Computed values

monoclinic ZrO2 (space group P21/c), Ge on Zr's site next to interstitial O, charge 0, at a 4-fold site of O, C1 symmetry by r²SCAN (remark: the structure may be metastable in r2SCAN) => O-O bond distance at the defect site 1.430 Å, net μ_spin 0 Bohr magnetons
(101) face of alpha-cristobalite SiO₂ carrying 4.9 hydroxyls per square nanometre as single silanols, O atom (in CH3AlClO3; bonded to O and C; accepting an H bond from O) of the adsorbed product of the step O-AlMeCl* + O3 → O-AlCl(CH2-OOOH)* (earlier: AlMe2Cl monomer binds at O-H and loses Me as CH4), adsorbed at a surface density of 0.61 × 10¹⁴ per cm² by r2SCAN+rVV10 (remark: the product may have lower forms) => oxygen–oxygen bond length 1.41 Å, r(O-C) 1.46 Å, H···acceptor distance of the hydrogen bond accepted from O 1.88 Å, height above the topmost non-hydrogen atom of the adsorbate-free surface 2.1 Å
wurtzite ZnO(101̄0) bearing 11.9 F per nm² after fluorination, surface O atom (bonded to O and 2 Zn; 2.2 Å below the adsorbate-free surface's top heavy atom; one of 2 alike) beside reacted F2 (split into 2 × F (on Zn)), adsorbed at a surface density of 0.75 × 10¹⁴ per cm² by r2SCAN+rVV10 (remark: the surface is metastable, as it has a lower form; other products may be lower) => oxygen–oxygen bond length 1.48 Å, shortest O–Zn bond 1.92 Å, longest O–Zn bond 1.96 Å
alpha-Al2O3 (space group R-3c), Y on Al's site next to interstitial O, charge +1, C1 symmetry by PBEsol at r2SCAN's lattice => O-O bond distance at the defect site 1.368 Å
Ge(100)(2×1) with 0.5 ML OH and 0.5 ML H paired on each dimer, with OH confined to one side of the row, O atom (in O2; bonded to O, and to Ge of the surface; one of 2 alike) of reacted O2 (inserted into a surface Ge-Ge bond), adsorbed at a surface density of 0.78 × 10¹⁴ per cm² by r2SCAN+rVV10 (remark: other products may be lower) => oxygen–oxygen bond length 1.47 Å, O–Ge bond length to the surface 1.83 Å, height above the topmost non-hydrogen atom of the adsorbate-free surface -0.4 Å
periclase (MgO), oxygen self-interstitial, D3d-symmetric defect, q = 0 by r²SCAN => O-O bond distance at the defect site 1.423 Å, net μ_spin 0 Bohr magnetons